Q: What does ωB97M-V//ωB97X-D3(BJ) give for gaseous W(NH2)Br4?
A: The ground-state spin multiplicity (2S+1) is 2.